Computed values

thermal Ru ALD on Ru(0001) using sequential pulses of (ethylbenzene)(1,3-butadiene)Ru(0), O₃ and H₂, doses: 10 Pa for 2 s then 100 Pa for 10 s then 100 Pa for 10 s, with 5 s purges, PhEt: ethylbenzene / a mean-field microkinetic model on RPBE//rev-vdW-DF2 (worse than guessing on published processes) (remark: this model missed its lab check; the precursor already loosens a ligand as it lands; the model has no sink for the precursor's carbon, so any that stays limits growth; etching; that may be false, as this functional puts deposition too far uphill; etching may be this functional's error) / net areal density of Ru atoms added per cycle at 400 °C: -0.30 atoms/nm²
thermal ALD of RuSi using Ru(CO)₅ followed by SiH₄ and then H₂ on Ru/Si-terminated CsCl-type RuSi(110), doses: 10 Pa for 2 s then 100 Pa for 10 s then 100 Pa for 10 s, with 5 s purges / a mean-field microkinetic model on rev-vdW-DF2 (worse than guessing on published processes) (remark: this model missed its lab check; growth from the precursor alone may be false; the model has no sink for the precursor's carbon, so any that stays limits growth; unlimited, CVD-like growth from an endless supply of gas, off the film's composition, with solid SiO2 favoured) / net areal density of Ru atoms added per cycle at 100 °C: 1.5 atoms/nm² / net areal density of Si atoms added per cycle at 100 °C: 2.3 atoms/nm²